Simulation summary

crystal & space group & case & method & remark & computed VBM–CBM gap [eV] \\
\hline
Zr3CoGe2 & Pnma & (100) surface, 16.0 Å film & HSEsol & - & 0.00 \\
Nb3Au2 & I4/mmm & - & HISS & - & 0.00 \\
Hf5NbPd4Al6 & Amm2 & - & hybrid DFT (HSE06) & - & 0.00 \\
ScPdP (10-10) & P-62m & thickness t = 5.7 Å & HISS & - & 0.00 \\
hexagonal ZrO & P-62m & (10-10) surface, 16.7 Å film & HISS & - & 0.00 \\
BaRh2B2 & I4/mmm & - & HISS+SOC & - & 0.00 \\
Fe5Ni & P-1 & - & DFT-PBEsol & doubtful: it relaxed to a cell whose proportions differ from the given one's by over 8% & 0.00 \\
V2TiO5 (001) & Cmcm & thickness t = 14.6 Å & HSE12 & - & 2.64 \\
AlTe & - & sheet & HSE06@PBE & - & 2.53 \\
Y6SiTe3S2 (100) & C2/m & thickness t = 10.0 Å & hybrid DFT (HSE06) & - & 0.00 \\
Bi5SbS9 & Cm & - & rev-vdW-DF2 & - & 0.53 \\
Y2Au2Zn2Hg & C2/m & - & DFT (LDA) & - & 0.00 \\
IrPt2Sn4 & R-3m & - & HSEsol & - & 0.00 \\
Ca2LaTaO6 (010) & C2/m & thickness t = 8.8 Å & HISS & doubtful: the cells may differ in a second way, such as a distortion that only some of them made, so their differences needn't come from the stated change & 4.30 \\
ZnHgGe2P2As2 & P1 & - & hybrid DFT (HSE06) & - & 1.03 \\
Mg2B & C2/m & - & HSE12s & - & 0.00 \\
InAl4AsSb4 & R3m & - & r²SCAN+D3(BJ)-ATM & - & 0.32 \\
Li3Ag2Cu & Amm2 & - & AM05 & - & 0.00 \\
RhCo4Ga5 (110) & P4/mmm & thickness t = 6.1 Å & hybrid DFT (HSE06) & - & 0.00 \\
CsUO3Cl & P21/m & - & HISS & - & 4.74 \\
CoPd2Se4 & C2/m & - & PBEsol+DMFT & - & 0.00 \\
Hg5SeTe4 & I-4 & (100) surface, 20.3 Å film & hybrid DFT (HSE06) & - & 0.93 \\
K3H2Cl & P-3m1 & - & vdW-DF3-opt1 & - & 3.69 \\
TiAuAl (110) & I4mm & thickness t = 6.2 Å & PBEsol+DMFT & - & 0.00 \\